rev-vdW-DF2 gives adsorbed MoI4 on silicon-terminated MoSi2(10-11) (hexagonal polymorph) (remark: the surface itself rearranges) a shortest Mo–Si bond length between adsorbate and surface of 2.40 Å, a nearest-neighbor distance from adsorbate Mo to surface Mo of 3.24 Å, a shortest I–Si bond length between adsorbate and surface of 2.68 Å, a shortest I–Mo bond length between adsorbate and surface of 2.81 Å and a d_max(Mo-I) within the adsorbate of 3.02 Å.